Simulation summary

InGaZnO₄ in a low-density amorphous state at 5.24 g/cm³, H atom (neighbours Zn at 1.62 Å (which has 4 O), In at 2.23 Å (4 O); nearest O at 2.76 and 2.97 Å) at an O vacancy holding one H (charge 0; as H on metal; the missing O was bonded to 1 In, 1 Ga and 1 Zn; nearest metals Zn at 1.9 Å, In at 2.3 Å, Ga at 3.2 Å, In at 3.7 Å and In at 3.8 Å) / HSE06 on r2SCAN geometries (remark: a learned potential made the glass; it may ionize in a larger cell; this form is never the stable one in HSE06) / s-like net spin within the atom's PAW radius: 0.006 electrons
amorphous In-Ga-Zn-O (In:Ga:Zn = 2:1:2), In atom (neighbours O at 2.10, 2.12, 2.17, 2.19 and 2.25 Å; nearest metal In at 3.24 Å; 2.22 Å from the defect) at an O vacancy (charge +1; the missing O was bonded to 2 In, 1 Ga and 1 Zn; nearest metals Zn at 1.9 Å, In at 2.2 Å, Ga at 2.4 Å, In at 2.6 Å and Zn at 3.1 Å) / DFT-r2SCAN (remark: a learned potential made the glass; it may ionize in a larger cell; this form is never the stable one in HSE06) / s-like net spin within the atom's PAW radius: 0.018 electrons / p component of the local spin magnetization in the PAW sphere: 0.007 electrons / d component of the site-projected spin magnetisation (PAW sphere): 0.004 electrons